DFT results

## Ba2SbAsO7 (#74)
AM05 results
remark: doubtful: it includes the strain energy of another functional's geometry
mixing energy relative to Ba2Sb2O7 and Ba2As2O7 in the Imma structure: -25.14 meV per atom